Formula	Symmetry	Theory	n(589 nm) with excitonic effects
CF$_{3}$La$_{3}$O$_{9}$Si$_{2}$	No. 38	HSE06+BSE	1.835